Co2GeSi (space group P21) was studied in DFT (r2SCAN), where its density equals 8.06 g/cm³, its energy above competing phases equals 70 meV/atom, its cohesive energy equals 4.72 eV/atom and its states at Fermi level equals 0.19 per eV per atom.
Within r2SCAN+rVV10, Ac2 Ge1 Se3 Th1 (space group Cc, monoclinic) is found to have a density of 8.40 g/cm³, an energy above competing phases of 101 meV/atom and a cohesive energy of 5.60 eV/atom.
Ti6FeSb2 (space group P-62m) was studied in DFT (PBE), where its density equals 6.17 g/cm³, its energy above competing phases equals 16 meV/atom, its cohesive energy equals 5.07 eV/atom and its states at Fermi level equals 0.96 per eV per atom.
Co1 Zr3 (space group Cmcm, orthorhombic) was studied in DFT-LDA, where its density equals 7.48 g/cm³ and its states at Fermi level equals 1.09 per eV per atom. Experimentally, Co1 Zr3 (Cmcm) has a density of 7.07 g/cm³ (PuBr3 (BRe3) type).